r²SCAN gives Sc3InS6 in No. 146 a m_e* (DOS) of 2.7 mₑ, a N_C (300 K) of 1.1e+20 cm⁻³, an energy offset of the second conduction band from the first of 0.51 eV, a hole eff. mass of 0.92 mₑ, a DOS effective mass m*_DOS (holes) of 0.99 mₑ and a valence band effective density of states N_v at room temperature of 2.5e+19 cm⁻³. r2SCAN+rVV10 gives Li2PbThCl8 in No. 2 a m_e* (DOS) of 6.9 mₑ, a N_C (300 K) of 4.5e+20 cm⁻³, an energy offset of the second conduction band from the first of 0.01 eV, a hole eff. mass of 3.5 mₑ, a DOS effective mass m*_DOS (holes) of 5.3 mₑ and a valence band effective density of states N_v at room temperature of 3.1e+20 cm⁻³. r2SCAN+U gives KSrCrO4 in Pnma a m_e* (DOS) of 3.5 mₑ, a N_C (300 K) of 1.6e+20 cm⁻³, a gap to the next-higher conduction band in the same spin channel of 0.00 eV, an energy of the opposite-spin conduction band minimum above the CBM of 0.86 eV, a hole eff. mass of 3.7 mₑ and a DOS effective mass m*_DOS (holes) of 2.6 mₑ. r²SCAN predicts that CuAsO4 in No. 15 has a m_e* (DOS) of 6.0 mₑ, a N_C (300 K) of 3.7e+20 cm⁻³, an energy offset of the second conduction band from the first of 0.08 eV, a hole eff. mass of 4.2 mₑ, a DOS effective mass m*_DOS (holes) of 5.5 mₑ and a valence band effective density of states N_v at room temperature of 3.2e+20 cm⁻³. r2SCAN+rVV10 gives BaPaZnP3 in No. 11 a m_e* (DOS) of 0.75 mₑ, a N_C (300 K) of 1.6e+19 cm⁻³, an energy offset of the second conduction band from the first of 0.12 eV, a hole eff. mass of 3.7 mₑ, a DOS effective mass m*_DOS (holes) of 4.0 mₑ and a valence band effective density of states N_v at room temperature of 2e+20 cm⁻³. r²SCAN predicts that Tl3Mg2US6 in No. 12 has a m_e* (DOS) of 5.4 mₑ, a N_C (300 K) of 3.1e+20 cm⁻³, a gap to the next-higher conduction band in the same spin channel of 0.01 eV, a DOS effective mass m*_DOS (holes) of 22 mₑ, a valence band effective density of states N_v at room temperature of 2.7e+21 cm⁻³ and a valence-band separation E_v1 − E_v2 within the VBM spin channel of 0.15 eV. r2SCAN+U gives BaUCl6 in No. 148 a m_e* (DOS) of 17 mₑ, a N_C (300 K) of 1.7e+21 cm⁻³, a gap to the next-higher conduction band in the same spin channel of 0.00 eV, an energy of the opposite-spin conduction band minimum above the CBM of 0.91 eV, a hole eff. mass of 30 mₑ and a DOS effective mass m*_DOS (holes) of 12 mₑ. r²SCAN gives KInSiF6 in No. 149 a m_e* (DOS) of 0.89 mₑ, a N_C (300 K) of 2.1e+19 cm⁻³, an energy offset of the second conduction band from the first of 1.33 eV, a hole eff. mass of 2.9 mₑ, a DOS effective mass m*_DOS (holes) of 4.9 mₑ and a valence band effective density of states N_v at room temperature of 2.7e+20 cm⁻³. r²SCAN gives ScHS in P-6m2 a m_e* (DOS) of 1.7 mₑ, a N_C (300 K) of 5.5e+19 cm⁻³, an energy offset of the second conduction band from the first of 0.00 eV, a hole eff. mass of 0.17 mₑ, a DOS effective mass m*_DOS (holes) of 0.23 mₑ and a valence band effective density of states N_v at room temperature of 2.7e+18 cm⁻³. r2SCAN+rVV10 predicts that Na2SrNpTe4 in No. 10 has a m_e* (DOS) of 5.1 mₑ, a N_C (300 K) of 2.9e+20 cm⁻³, a gap to the next-higher conduction band in the same spin channel of 0.02 eV, a hole eff. mass of 1.0 mₑ, a DOS effective mass m*_DOS (holes) of 1.8 mₑ and a valence band effective density of states N_v at room temperature of 5.9e+19 cm⁻³. r²SCAN gives RbYbO2 in No. 166 a m_e* (DOS) of 19 mₑ, a N_C (300 K) of 2.1e+21 cm⁻³, a gap to the next-higher conduction band in the same spin channel of 2.49 eV, an energy of the opposite-spin conduction band minimum above the CBM of 2.55 eV, a hole eff. mass of 2.6 mₑ and a DOS effective mass m*_DOS (holes) of 3.5 mₑ. r2SCAN+rVV10 predicts that C12H9AuCl3N3 in No. 2 has a m_e* (DOS) of 4.3 mₑ, a N_C (300 K) of 2.3e+20 cm⁻³, an energy offset of the second conduction band from the first of 0.03 eV, a hole eff. mass of 10 mₑ, a DOS effective mass m*_DOS (holes) of 8.1 mₑ and a valence band effective density of states N_v at room temperature of 5.8e+20 cm⁻³.